{"compound": "Sc4MgMn", "space_group": "F-43m, No. 216", "method": "r²SCAN", "net magnetization [μB/atom]": 0.11}
{"compound": "HoTi3Sn", "space_group": "Pmma, No. 51", "method": "r²SCAN", "remark": "4f moments left out; the magnetic order is undecided", "net magnetization [μB/atom]": 0.07}
{"compound": "K3SrF5", "space_group": "Cm, No. 8", "method": "r²SCAN", "net magnetization [μB/atom]": 0.00}
{"compound": "Fe6CoRhPt", "space_group": "P-3m1, No. 164", "method": "r²SCAN", "net magnetization [μB/atom]": 2.36}
{"compound": "LaTi3O6", "space_group": "C2/m, No. 12", "method": "r2SCAN+U", "net magnetization [μB/atom]": 0.00}
{"compound": "Na9Ni7Al12O36", "space_group": "C2/m, No. 12", "method": "r²SCAN", "remark": "the magnetic order is undecided", "net magnetization [μB/atom]": 0.02}
{"compound": "BaPt2O5", "space_group": "P-1", "method": "r²SCAN", "net magnetization [μB/atom]": 0.00}
{"compound": "NaTcO(AsO4)", "space_group": "C2/c, No. 15", "method": "r²SCAN", "net magnetization [μB/atom]": 0.00}
{"compound": "Zn3(PO4)2", "space_group": "P2_1/c, No. 14", "method": "r²SCAN", "net magnetization [μB/atom]": 0.00}
{"compound": "Ni2TiSiO6", "space_group": "P-1", "method": "r2SCAN+U", "net magnetization [μB/atom]": 0.00}
{"compound": "ZrAs2Se5", "space_group": "Pnma, No. 62", "method": "r2SCAN+rVV10", "net magnetization [μB/atom]": 0.00}
{"compound": "LiMg8Mn2ScV3O15", "space_group": "P1, No. 1", "method": "r2SCAN+U", "remark": "the magnetic order is undecided", "net magnetization [μB/atom]": 0.10}